Calculated properties

Q: What does r2SCAN with half a core hole give for an O atom (neighbours Ga at 1.81 Å (which has 4 O), Ga at 1.89 Å (4 O), Zn at 2.04 Å (4 O)) in low-density amorphous structure of InGaZnO₄ at 4.75 grams per cubic centimetre (defect-free, melt-quenched sample 4, broadened by 1 eV, energy scale aligned to the experimental peak of ZnO) (remark: such values missed their lab check; a learned potential made the glass)?
A: The photon energy at which the O K-edge absorption cross section first reaches 0.25 Mb is 532.35 eV, the centre of gravity of the oxygen K-edge X-ray absorption spectrum over 528–548 eV is 538.96 eV, the O K-edge XAS peak position (1st of 2 peaks) is 534.7 eV and the E_peak (O K-edge XAS, 2nd of 2 peaks) is 536.6 eV.